Simulation summary

crystal  case  functional  remark  result
wurtzite AlN with Lu on 8.33% of the cation sites  (0001) film at +2% biaxial strain, one quasi-random Al44Lu4N48 cell  r²SCAN+rVV10  -  effective coordination number (ECN) of Al 4.0; mean bond length around Al 1.915 Å; effective coordination number (ECN) of Lu 4.1; mean bond length around Lu 2.163 Å; effective coordination number (ECN) of N 3.9; mean bond length around N 1.923 Å
hydroxylated monoclinic HfO2(-111), with 2.3 terminal OH and 2.3 bridging OH per nm²  band of the antisymmetric Hf-O stretch of O bonded to two Hf (mixed with the antisymmetric Hf-O stretch of O bonded to three Hf; one mode per cell) at the reacting site after the step (O)2HfCl2* + H2O → (O)2HfCl(OH)* + HCl (earlier: HfCl4 binds at O-H and loses Cl as HCl, then the grafted group loses Cl as HCl to another O-H), 1.3 nm² cell  r²SCAN+rVV10  the product may have lower forms  bond length averaged over the stretching bonds 1.899 Å; Cartesian interatomic force constant along the bond 24.9 eV/Å²; fraction of the band's vibrational character from the assigned motion 64 %
clean Cu(111) compared with amorphous HfO2 with an OH density of 6.7 nm⁻²  initial uptake of HfCl4 after the inhibitor iodoethane (100 Pa; a full layer wherever it stays), precursor pressure of 10 Pa  transition-state theory on rev-vdW-DF2//r²SCAN+rVV10 (no better than guessing on published processes)  this method missed its lab check on sticking probabilities; first steps on ideal surfaces, not a film's selectivity; one patch of a glass that a learned potential made; the limits are for a further step that takes 1 s or no time; this approach missed its lab check on selectivity; uptake on HfO2 may be too high  log10 uptake-rate ratio, Cu(111) over HfO2, at 150 °C (lower bound) -8.8; log10 uptake-rate ratio, Cu(111) over HfO2, at 250 °C (lower bound) -10.2; log10 uptake-rate ratio, Cu(111) over HfO2, at 350 °C (lower bound) -11.1; upper limit of log10 of the uptake rate on Cu(111) over that on HfO2 at 150 °C 0.0; upper limit of log10 of the uptake rate on Cu(111) over that on HfO2 at 250 °C 0.0; upper limit of log10 of the uptake rate on Cu(111) over that on HfO2 at 350 °C -0.1
amorphous In-Ga-Zn oxide (In:Ga:Zn = 5:1:6)  Zn atom (bonded to 4 O; 3.75 Å from the defect) at interstitial H (charge +1; as a hydroxyl; nearest metals Zn at 2.5 Å, Zn at 2.6 Å, In at 2.6 Å, In at 2.6 Å and In at 2.8 Å)  DFT-r2SCAN  such values missed their lab check; a learned potential made the glass  C_Q(⁶⁷Zn) 13.5 MHz; EFG asymmetry parameter η 0.30